Simulation summary

orthorhombic intermetallic ErNiGa [No. 62]
functional: PBE
shear elastic modulus: 28.6 GPa
Young's modulus E: 78 GPa

tetragonal intermetallic BaAg2Al2 [No. 139]
functional: PBE
heat of formation: -0.2 eV per atom

tetragonal lithium magnesium phosphide LiMgP [No. 129]
functional: LAK
magnetic moment: 0.0 μB/atom

rhombohedral Ba4PbTe4S [No. 160]
functional: r²SCAN+rVV10
heat of formation: -1.8 eV per atom

rhombohedral Li3BO3 [No. 146]
functional: r2SCAN
calculated band-gap energy: 5.8 eV

tetragonal strontium lead bromide SrPbBr4 [No. 141]
functional: r²SCAN+rVV10
magnetic moment: 0.0 μB/atom

La8Ni5Al3I3 [P-6m2]
functional: r2SCAN
mean atomic volume: 30 Å³ per atom

rhombohedral lithium barium chloride LiBaCl3 [No. 167]
functional: r²SCAN+rVV10
magnetic moment: 0.0 μB/atom